Computed values

Q: What does HISS + transition-state theory with a kT/h prefactor give for an O vacancy near the interface of Al2SiO5 on GaN(0001) (0.8 Å into the amorphous Al2SiO5 from interface 1, the Ga face, (0001), of GaN against Al2SiO5, total charge 0, reaction: the O vacancy + H2 → 2 H on its cations) (remark: one path at one site in one model; not checked against measurements)?
A: The log10 kr (s⁻¹, ZPE-corrected, T = 125 °C) is -2.8 and the log10 kr (s⁻¹, ZPE-corrected, T = 400 °C) is 3.8.

Task: estimate the HISS + transition-state theory with a kT/h prefactor result for near-interface oxygen vacancy in a-Y2O3/a-SiO2 (0.7 Å into the amorphous Y2O3 from interface 1, total charge 0, reaction: the O vacancy + H2 → 2 H on its cations) (remark: one path at one site in one model; the H2 is bound to the site; not checked against measurements).
Answer: log10 kr (s⁻¹, ZPE-corrected, T = 125 °C) -5.6 and log10 kr (s⁻¹, ZPE-corrected, T = 400 °C) 2.2

Task: estimate the r2SCAN + transition-state theory with a kT/h prefactor result for an intact Al–O bond close to the Al2O3/In0.5Ga0.5As(001) interface with As termination (1.0 Å into the amorphous Al2O3 from interface 1, the upper As-terminated (001) face of In0.5Ga0.5As against Al2O3, total charge 0, reaction: Al-O + NH3 → Al-NH2 + H-O) (remark: one path at one site in one model; the bonds that change differ from those named; an end point may not be fully relaxed; the products have a lower arrangement; not checked against measurements).
Answer: log10 kr (s⁻¹, ZPE-corrected, T = 125 °C) 8.9 and log10 kr (s⁻¹, ZPE-corrected, T = 400 °C) 10.8

Task: estimate the RPBE + transition-state theory with a kT/h prefactor result for a Ge dangling bond (backed by three O) near the interface of GeO2 on Ge(001) (3.7 Å into the amorphous GeO2 from interface 2, total charge 0, reaction: Ge-H + NH3 → Ge-NH2 + H2) (remark: one path at one site in one model; the bonds that change differ from those named; more than one step, with one saddle converged; the products have a lower arrangement; not checked against measurements).
Answer: log10 kr (s⁻¹, ZPE-corrected, T = 125 °C) -2.4 and log10 kr (s⁻¹, ZPE-corrected, T = 400 °C) 4.1

Task: estimate the RPBE + transition-state theory with a kT/h prefactor result for near-interface oxygen vacancy in a-Al2O3/a-SiO2 (0.9 Å into the amorphous SiO2 from interface 1, total charge 0, reaction: Si-Si + a free H atom → Si• + H-Si, or a bridge of H) (remark: one path at one site in one model; not checked against measurements).
Answer: log10 kr (s⁻¹, ZPE-corrected, T = 125 °C) 9.9 and log10 kr (s⁻¹, ZPE-corrected, T = 400 °C) 11.4

Task: estimate the HISS + transition-state theory with a kT/h prefactor result for a regular O atom near the interface of SiO2 on the polar faces of 4H-SiC (0.9 Å into the amorphous SiO2 from interface 1, the Si face, (0001), of 4H-SiC against SiO2, total charge +1, reaction: H in a bond of the channel → H on the interface's O) (remark: one path at one site in one model; not checked against measurements).
Answer: log10 kr (s⁻¹, ZPE-corrected, T = 125 °C) -0.9 and log10 kr (s⁻¹, ZPE-corrected, T = 400 °C) 5.0

Task: estimate the HISS + transition-state theory with a kT/h prefactor result for a Si dangling bond (backed by three O) near the interface of nitrided SiO2 on Si0.75Ge0.25(110) strained to Si (6.1 Å into the amorphous SiO2 from interface 1, total charge 0, reaction: Si• + HF → Si-F + H) (remark: one path at one site in one model; the released atom ends up bonded, not free; not checked against measurements).
Answer: log10 kr (s⁻¹, ZPE-corrected, T = 125 °C) -21.4 and log10 kr (s⁻¹, ZPE-corrected, T = 400 °C) -7.2

Q: What does HSE06 + transition-state theory with a kT/h prefactor give for a •N=Si2 center near the interface of Si2N2O on Si(001) (0.9 Å into the amorphous Si2N2O from interface 1, total charge +1, reaction: N-H → bare N + H in a nearby bond) (remark: one path at one site in one model; the atom ends bonded to another, not bare; an end point may not be fully relaxed; not checked against measurements)?
A: The log10 kr (s⁻¹, ZPE-corrected, T = 125 °C) is 6.3 and the log10 kr (s⁻¹, ZPE-corrected, T = 400 °C) is 9.2.

Q: What does RPBE + transition-state theory with a kT/h prefactor give for an O vacancy near the SiO2/Si(001) interface (model 3) (5.7 Å into the amorphous SiO2 from interface 1, total charge 0, reaction: Si-Si + NH3 → Si-NH2 + H-Si) (remark: one path at one site in one model; an end point may not be fully relaxed; may include a change elsewhere in the stack; more than one step, with one saddle converged; not checked against measurements)?
A: The log10 kr (s⁻¹, ZPE-corrected, T = 125 °C) is -13.9 and the log10 kr (s⁻¹, ZPE-corrected, T = 400 °C) is -2.7.

Q: What does r2SCAN + transition-state theory with a kT/h prefactor give for a V_O defect in the vicinity of the interface between Al2O3 and the In-terminated (001) surface of InP (0.1 Å into the amorphous Al2O3 from interface 1, the upper cation-terminated (001) face of InP against Al2O3, total charge +2, reaction: H in the O vacancy + H on a nearby anion → the vacancy + H2) (remark: one path at one site in one model; not checked against measurements)?
A: The log10 kr (s⁻¹, ZPE-corrected, T = 125 °C) is 2.4 and the log10 kr (s⁻¹, ZPE-corrected, T = 400 °C) is 6.9.

Q: What does r2SCAN+rVV10 + transition-state theory with a kT/h prefactor give for a regular aluminum–oxygen bond near the interface of amorphous Al2O3 on SnO(001) (0.4 Å into the amorphous Al2O3 from interface 1, total charge 0, reaction: Al-O + HF → Al-F + H-O) (remark: one path at one site in one model; the bonds that change differ from those named; an end point may not be fully relaxed; may include a change elsewhere in the stack; more than one step, with one saddle converged; HSE06 and r2SCAN have different tops; not checked against measurements)?
A: The log10 kr (s⁻¹, ZPE-corrected, T = 125 °C) is -4.1 and the log10 kr (s⁻¹, ZPE-corrected, T = 400 °C) is 3.1.

Q: What does r2SCAN + transition-state theory with a kT/h prefactor give for a threefold-coordinated Ga atom with one dangling bond and three As neighbours, near the interface between HfO2 and GaAs(110) (1.0 Å into the GaAs from interface 2, the lower (110) face of GaAs against HfO2, total charge 0, reaction: Ga• + NH3 → Ga-NH2 + H) (remark: one path at one site in one model; the released atom ends up bonded, not free; not checked against measurements)?
A: The log10 kr (s⁻¹, ZPE-corrected, T = 125 °C) is 1.7 and the log10 kr (s⁻¹, ZPE-corrected, T = 400 °C) is 6.5.